Simulation summary

SiH3N(CH3)2* → SiH2N(CH3)2* + H* step on Ni/Si-terminated NiSi(111) carrying 1.9 preadsorbed acetylacetonate (acac) ligands per nm², 1.54 nm² cell, acac: acetylacetonate by harmonic transition-state theory on rev-vdW-DF2 (remark: this method missed its lab check on clean surfaces' barriers; the saddle has no imaginary mode on a rigid slab; may be too fast, as any rise to the separated fragments isn't counted) => common logarithm of the reaction probability per surface collision from the gas phase at 300 °C, layer blocking not included -3.5
the reaction Co(CH2CHCH2)(CO)3* → Co(CH2CHCH)(CO)3* + H* on Si-terminated CoSi2(111) precovered with 5.4 CH3 per nm², 1.49 nm² cell by harmonic transition-state theory on RPBE//rev-vdW-DF2 (remark: the surface itself rearranges; any barrier to entering the layer is left out; may be too fast, as any rise to the separated fragments isn't counted) => common logarithm of the reaction probability per surface collision from the gas phase at 300 °C, layer blocking not included -22.4